DFT results

Ba2SnTiO6 (space group P4/mmm); PBEsol; Voigt–Reuss–Hill shear modulus 104.9 GPa; E_VRH 259.4 GPa; elastic stiffness c11 310.1 GPa; elastic stiffness c12 87.95 GPa; elastic stiffness c13 98.26 GPa; elastic stiffness c33 289.5 GPa
RhO2 (space group P42/mnm); PBEsol; mean atomic volume 10 Å^3/atom
ordered Hg₀.₂₅Zn₀.₇₅S (space group Cm), (010) facet, 7.9 Å thin film; PBE; calculated smallest valence-to-conduction band gap at the same k-point 1.923 eV
CdMgTe₃Zn (space group P3m1), (112̄0) facet, 4.5 Å thin film; WC (remark: doubtful: it includes the strain energy of another functional's geometry); γ_surf 0.3 J/m²
face-centered cubic Pd, (001) facet, 9.7 Å thin film; WC (remark: doubtful: it includes the strain energy of another functional's geometry); γ_surf 1.9 J/m²; vs experiment: Pd (fcc, Fm-3m): mean surface energy 2.1 J/m²
BaO₆SrTi₂ (space group P4/mmm); revPBE (remark: doubtful: it includes the strain energy of another functional's geometry); formation energy -3.2 eV atom⁻¹
S₂W, neutral W-on-S antisite defect in a sheet, supercell of 36 atoms; PBE (remark: doubtful); ionization potential 4.8 eV
half-Heusler MgCuBi (space group F-43m), neutral Mg vacancy, 24-atom cell, from the pure elements; PBE (remark: doubtful: it includes the strain energy of another functional's geometry); E_form 0.5 eV
NbW (space group Cmmm), neutral Nb vacancy, supercell of 32 atoms; PBE; mean outward relaxation of the nearest neighbours around the defect -0.072 Å; displacement d_max of the most displaced host atom 0.104 Å
Ag₂BaSe₄Ti (space group I222), (001) facet, 4.2 Å thin film; PBEsol; γ_surf 0.3 J/m²
As₅Cs₃O₉ (space group P31m), neutral O vacancy (2-fold site), supercell of 34 atoms; HSE06@PBE; calculated energy of the lowest unoccupied state relative to the highest occupied state 2.279 eV
Lu₂PbPd₂ (space group P4/mbm), (100) facet, 3.8 Å thin film; PET-OMat-S (machine-learned potential); γ_surf 1.1 J/m²